* gas-phase reaction ZrCl(NH2)3 → Zr(NH2)3 + Cl: ωB97M-V//PBE0-D3(BJ) (remark: not checked against measurements) BDE at 298 K 512.2 kJ/mol, reaction Gibbs free energy at 298 K and 1 bar 473 kJ/mol, reaction Gibbs free energy at 500 K and 1 bar 447 kJ/mol, reaction Gibbs free energy at 700 K and 1 bar 421 kJ/mol
* gas-phase reaction Zr(NMe2)3(OSiH3) → Zr(NMe2)3 + OSiH3: CCSD(T)//PBE0-D3(BJ) (remark: not checked against measurements) BDE at 298 K 571.3 kJ/mol